Q: What does rVV10 give for monoclinic CaGa2S2Te2 (C2, no. 5) (remark: doubtful: it includes the strain energy of another functional's geometry)?
A: The ΔEf is -0.89 eV per atom.

Q: What does GGA-PBEsol give for zincblende magnesium selenide?
A: The Hill shear modulus is 15.10 GPa, the polycrystalline Young's modulus (Hill) is 41.02 GPa, the elastic tensor component C11 is 59.23 GPa, the elastic tensor component C12 is 42.57 GPa and the elastic tensor component C44 is 22.47 GPa.

Q: What does GGA-PBEsol give for hexagonal hafnium platinum germanide HfPtGe (P6_3mc, no. 186)?
A: The shear sound speed (polycrystalline) is 2.129 km/s and the Debye temperature derived from elastic moduli is 274.4 K.

Task: estimate the HSE result for brookite (titanium(IV) oxide) (+4.5% shear, axes [100] and [001]).
Answer: lowest zone-center optical phonon frequency (negative if imaginary) 110.0 cm-1

Q: What does r²SCAN give for cubic AsCu3Te4 (P-43m, no. 215) (pressure: 0.5 GPa) (remark: without LO-TO splitting)?
A: The highest phonon wavenumber at q = 0 (without LO–TO splitting) is 191 cm-1.

Q: What does HSE12s give for hcp Mg (P63/mmc)?
A: The calculated energy band gap is 0.00 eV.
As measured, it has a band gap of 0 eV (hex, a metal, no gap).

Q: What does r²SCAN give for Ga4B2As5Sb (P3m1)?
A: The density is 5.396 g/cm³, the mean nearest-neighbour distance is 2.323 Å, the a is 3.842 Å, the c-axis lattice parameter is 19.18 Å and the mean distance d_avg of the 4 nearest atoms from the B site is 2.294 Å.

Q: What does LDA give for TiSi2O6 (P-31m)?
A: The ΔEf is -3.20 eV per atom.